Computed values

Crystal; Symmetry; System; Functional; Result
HoInCl6; F222; U: 5, valence: 3; r²SCAN+U, with Ho³⁺ and U = 5 eV; "uppermost filled 4f level position calculated with r2SCAN + Hubbard U -3.5 eV; lowest-lying empty 4f level position calculated with r2SCAN + Hubbard U 4.6 eV"
jadeite-type NaAlGe2O6; -; -; r2SCAN meta-GGA; "crystallographic density D_x 4.37 g cm⁻³; energy relative to the most stable decomposition products -5 meV atom⁻¹; cohesive energy of the solid 5.20 eV atom⁻¹"
Ti4Cd5N3; P63/mmc; -; r2SCAN meta-GGA; ΔE_f -1.02 eV atom⁻¹
BiBr3; C2/m; -; HSE06 hybrid DFT; computed min. direct gap 3.45 eV
MgCdSi2Se6; C222; -; r2SCAN meta-GGA; volume per atom 26.7 Å³/atom
ordered fcc (L1_2) Ir3V at a degree of V richness of 0.89; -; -; PBE (five facets); "mean surface energy ⟨γ⟩ 2.71 J m-2; contribution of {100} facets to the total surface area 11.0 %; surface share of the most exposed facets 56.2 %; work function spread 400 meV"
ScZr2Po3Te3; P-31m; -; r²SCAN+rVV10; net magnetic moment μ 0.00 μB/atom
TiTeSe; P3m1; -; r²SCAN+D4; computed bandgap energy 0.00 eV
AgMgCl3; R-3; -; r2SCAN meta-GGA; "crystallographic density D_x 3.55 g cm⁻³; energy relative to the most stable decomposition products 15 meV atom⁻¹; cohesive energy of the solid 3.24 eV atom⁻¹"
Be3HCO3(OH); P1; -; r2SCAN meta-GGA; volume per atom 6.7 Å³/atom
antiperovskite Ca3SnO; -; (211) surface plane; r2SCAN meta-GGA; surface formation energy 0.99 J m-2
SrZnF4; I41/amd; -; r2SCAN meta-GGA; net magnetic moment μ 0.00 μB/atom
PbIF; P4/nmm; (001) surface plane; HSE06, with the vacuum from r²SCAN+rVV10; "HSE06 ionization potential 6.69 eV; electron affinity χ of the lowest-energy surface calculated with HSE06 4.21 eV"
LiBiO3; C2/m; neutral O vacancy; r2SCAN meta-GGA; net moment change per monovacancy (ΔM_vac) 0.00 μB
Rb2CuHS2; P21/m; -; HSE06 hybrid DFT; computed bandgap energy 2.75 eV
NdNiBN; P4/nmm; -; r2SCAN meta-GGA; volume per atom 12.4 Å³/atom